BaPdP (I41md), (100) surface, 8.7 Å film by rev-vdW-DF2 → WF 2.87 eV
Cd1 Ge1 O4 Zn1 (Cmcm), neutral zinc-site vacancy, 28-atom cell by PBEsol (remark: doubtful: the moment doesn't fit the electron count, so bands are partly filled on this k-mesh) → total spin magnetic moment of the cell 1.748 μB, highest spin moment of any atom 0.235 μB
Cd2 Cs3 O8 Ti2 Tl1 (P$\bar{4}$) by HSE06 → ρ$_{calc}$ 5.453 g/cm³, avg. NN distance r$_{NN}$ 2.159 Å, lattice parameter a 6.136 Å, c-axis lattice parameter 8.505 Å, average distance between Cs and its 4 nearest neighbours 3.057 Å, average distance between Tl and its 4 nearest neighbours 2.869 Å
Ag1 Nb1 Rb2 S4, (010) film, about 14 Å thick, with Te for the outermost S by HISS+SOC → calculated band-gap energy 2.14 eV
Ba1 Ge2 Y1 Zn2 (P6$_{3}$/mmc), neutral interstitial hydrogen, 36-atom cell by r2SCAN → electronic DOS in a window of about ±0.4 eV centered on the Fermi energy 0.427 states/eV per atom
Co2 Hf3 Zn3 (P$\bar{6}$2m), (10$\bar{1}$0) slab, 17.4 Å film by HSE06 → electronic DOS in a window of about ±0.2 eV centered on the Fermi energy 0.516 states/eV per atom
Ga4 La1 Ni1 Ru2 (R$\bar{3}$m), (10$\bar{1}$0) slab, 3.6 Å film by HSE12s → calculated band-gap energy 0.00 eV
Co1 Fe1 Ni3 (I4mm) by PET-OMat-S (machine-learned potential) → E$_{form}$ -0.01 eV per atom